formula & space group & functional & remark & result \\
\hline
MgHg4SSe4 & #160 & PET-OMat-S (machine-learned potential) & - & shear modulus (Hill average) 14.68 GPa; Young's modulus (Hill average) 39.54 GPa; elastic constant C11 68.15 GPa; elastic constant C12 33.31 GPa; elastic constant C13 28.19 GPa; elastic constant C33 71.21 GPa \\
MnRhGa & #62 & SevenNet-l3i5 (machine-learned potential) & not the ground state & shear modulus (Hill average) 26.62 GPa; Young's modulus (Hill average) 74.39 GPa; Poisson's ratio (Hill average) 0.397; longitudinal speed of sound in a polycrystal 4.181 km/s; transverse speed of sound in a polycrystal 1.728 km/s; elastic Debye temperature 240.8 K \\
C16H24F4CuN2 & #5 & rVV10 & - & shear modulus (Hill average) 6.14 GPa; Young's modulus (Hill average) 16.33 GPa; largest spin moment on one atom 0.683 μB; Poisson's ratio (Hill average) 0.330 \\
MgPb2SnTe4 & #10 & MACE-MPA-0 (machine-learned potential) & - & shear modulus (Hill average) 20.11 GPa; Young's modulus (Hill average) 51.40 GPa; Poisson's ratio (Hill average) 0.278; longitudinal speed of sound in a polycrystal 3.103 km/s; transverse speed of sound in a polycrystal 1.721 km/s; elastic Debye temperature 178.6 K \\